{"formula": "bare W(110)", "case": "reaction [C4H9S]* + W(CO)6 → [C4H9S]W(CO)5* + CO at a full inhibitor layer of butanethiol (bound by BuSH → C4H9S* + ½ H2; 6.1 per nm²), less one molecule per cell,, 1.48 nm² cell", "xc": "optB88-vdW//r2SCAN+rVV10", "remark": "not checked against measurements; the reference layer relaxed to a lower form", "reaction energy (from the separated reactants to the separated products) [eV]": 0.32}
{"formula": "OH-covered m-HfO2(-111) (terminal hydroxyls: 2.3 nm⁻², bridging hydroxyls: 2.3 nm⁻²)", "case": "reaction [C6H6N]* + HfCl4 → Cl* + [C6H6N]HfCl3 at a full inhibitor layer of aniline (bound by aniline + OH* → C6H6N* + H2O; 4.6 per nm²), less one molecule per cell,, lateral cell area: 1.31 nm²", "xc": "rev-vdW-DF2//r2SCAN+rVV10", "remark": "not checked against measurements; from a constrained structure, not a true saddle; the top may be a constrained point on the way into the layer", "transition-state energy (relative to the separated reactants) [eV]": 0.07, "activation barrier (from the adsorbed state) [eV]": 0.61}
{"formula": "pristine (100) surface of TiN", "case": "tricarbonyl(cycloheptatriene)molybdenum adsorbed on a full inhibitor layer of ethanol (bound by EtOH → C2H5O* + ½ H2; 6.7 per nm²), lateral cell area: 1.78 nm²", "xc": "transition-state theory on optB88-vdW//r2SCAN+rVV10", "remark": "not checked against measurements; its electronic state is in doubt; with estimated vibrations", "log10 of the rate constant of molecular desorption in s⁻¹ (150 °C)": 11.8, "log10 of the rate constant of molecular desorption in s⁻¹ (250 °C)": 13.0}
{"formula": "Ru (0001), bare", "case": "reaction Ru(EtCp)2 → C14H17Ru* + H* (by C-H scission; Ru(EtCp)2 = bis(ethylcyclopentadienyl)ruthenium) at a full inhibitor layer of chlorotrimethylsilane (bound by SiMe3Cl → SiC3H8Cl* + ½ H2; 2.5 per nm²), less one molecule per cell,, cell footprint 1.57 nm², gas pressure set to 10 Pa", "xc": "transition-state theory on r2SCAN+rVV10", "remark": "not checked against measurements; the inhibitors move aside, over an unknown barrier; with estimated vibrations", "Arrhenius activation energy of the reaction from the adsorbed state (250 °C) [eV]": 0.29, "log10 of the prefactor of the reaction from the adsorbed state in s⁻¹ (250 °C)": 13.1, "log10 of the rate constant of the reaction from the adsorbed state in s⁻¹ (250 °C)": 10.3, "log10 of the reverse rate constant in s⁻¹ (250 °C)": 7.2, "log10 of the reaction probability per collision (250 °C)": -1.1}
{"formula": "a-SiO2 (4.1 OH/nm²)", "case": "reaction O-[C5H10F3Si]* + MoO2Cl2 → O-MoOCl2(O[C5H10F3Si])* at a full inhibitor layer of (dimethylamino)dimethyl(3,3,3-trifluoropropyl)silane (bound by SiMe2(C2H4CF3)(NMe2) + H* → SiC5H10F3* + C2H7N; 2.1 per nm²), lateral cell area: 1.45 nm²", "xc": "r2SCAN+rVV10", "remark": "not checked against measurements; one patch of a glass that a learned potential made; the slab has a lower form", "reaction energy (from the separated reactants to the adsorbed products) [eV]": -0.36}